First-principles data

At the PBEsol+DMFT level, a neutral C vacancy defect (VC) (3-fold site) in monoclinic CoC$_4$N$_2$H$_8$O$_4$ in C2/m, no. 12 (simulation box of 38 atoms) shows a max. long-lived d moment (PM state) of 2.868 Bohr magnetons and a max. instantaneous d moment of 2.893 Bohr magnetons.

At the HSE06 level, the (010) surface of Zr2CoGe2 in C2/m (3.9 Å film) shows a density of electronic states g(E) within roughly 0.2 eV on either side of the Fermi level of 0.562 states/eV per atom.

In experiments on ZnS0.5Te0.5 (alloy), the band gap is 2.36 eV. At the DD-r2SCANH level, trigonal ordered ZnS$_{0.5}$Te$_{0.5}$ in P3m1, no. 156 shows a calculated largest E$_g$ near the Fermi energy of 1.619 eV and a calculated energy gap between occupied and unoccupied states of 1.619 eV.

According to PBEsol, tetragonal V$_2$Co$_2$Au in P4/mbm, no. 127 has a density of electronic states g(E) within roughly 0.2 eV on either side of the Fermi level of 1.069 states/eV per atom, a Voigt–Reuss–Hill shear modulus of 89.06 GPa, a polycrystalline Young's modulus (Hill) of 236.7 GPa, an elastic tensor component C$_{11}$ of 341.5 GPa, an elastic tensor component C$_{12}$ of 175.6 GPa and an elastic tensor component C$_{13}$ of 167.4 GPa.

According to SG4, Ti3ZnN in R-3m has a density of electronic states g(E) within roughly 0.4 eV on either side of the Fermi level of 0.710 states/eV per atom.

At the MACE-MPA-0+D3(BJ) (machine-learned potential) level, orthorhombic HgZn$_2$S$_3$ in Fdd2, no. 43 shows an average volume per atom of 21.4 Å^3/atom.

According to HSE06, tetragonal Cu$_2$TlAlSe$_4$ in I$\bar{4}$, no. 82 has a calculated largest E$_g$ near the Fermi energy of 0.861 eV and a calculated energy gap between occupied and unoccupied states of 0.741 eV.

At the rVV10 level, Zr2TiTe6 in C2/m (remark: without LO-TO splitting) shows a maximum zone-center phonon frequency (no LO-TO splitting) of 224 cm⁻¹.